Simulation summary

According to PBEsol ΔSCF on r2SCAN+rVV10 geometries, a Ge atom (in GeH3; bonded to 3 H, and to O of the surface) of reacted GeH4 (split into GeH3 (on O) and H (on Hf)) on clean m-HfO2(001) (surface coverage 0.95 nm⁻²) (remark: its lab check passed, but had no case like this; the surface is metastable, as it has a lower form; a 3p hole stands in for the 3d one; other products may be lower) has a core-level Ge 3d5/2 binding energy (from the vacuum level of the adsorbate-free surface, calibrated to one measured line) of 36.57 eV.